First-principles data

crystal & space group & case & functional & remark & net p spin on the atom (in its PAW sphere) [electrons] \\
\hline
monoclinic zirconium oxide & - & (V$_{\mathrm{O}}$ + Sc$_{\mathrm{Zr}}$) complex, charge 0, spin 1/2, on the O site with 3 Zr at a mean 2.09 Å, about C1 symmetry, nucleus: O with 3 Zr at 2.11 to 2.30 Å and 1 Sc at 2.22 Å, 4.44 Å from the atom with the most spin & hybrid DFT (HSE06) & - & 0.013 \\
wurtzite AlN & P63mc & Mg on Al's site next to interstitial H, charge +1, spin 1/2, about Cs symmetry, nucleus: N with 3 Al at 1.85 to 1.88 Å and 1 Mg at 1.98 Å, 3.29 Å from the atom with the most spin, mean of 2 alike & hybrid DFT (HSE06) & - & 0.043 \\
wurtzite gallium(III) nitride & - & (F$_{\mathrm{i}}$ + Zn$_{\mathrm{Ga}}$) complex, charge -1, spin 1/2, about Cs symmetry, nucleus: N with 4 Ga at 1.94 to 1.96 Å, 2.76 Å from the atom with the most spin & hybrid DFT (HSE06) & - & 0.052 \\
ferroelectric orthorhombic hafnium dioxide & - & (V$_{\mathrm{O}}$ + Y$_{\mathrm{Hf}}$) complex, charge 0, spin 1/2, on the O site with 3 Hf at a mean 2.10 Å, about C1 symmetry, nucleus: O with 4 Hf at 2.04 to 2.25 Å, 5.46 Å from the atom with the most spin & hybrid DFT (HSE06) & the electron may be partly the host's own & 0.007 \\
α-Al2O3 & R-3c & C on O's site next to F on O's site, charge +1, spin 1, about C1 symmetry, nucleus: O with 4 Al at 1.86 to 2.09 Å, 2.56 Å from the atom with the most spin & hybrid DFT (HSE06) & the ground state is unsure & 0.056 \\
MgO & Fm-3m & Cd on Mg's site, charge +1, spin 1/2, about D2h symmetry, nucleus: O with 5 Mg at 2.03 to 2.12 Å and 1 Cd at 2.22 Å, 3.08 Å from the atom with the most spin, mean of 2 alike & hybrid DFT (HSE06) & - & -0.001 \\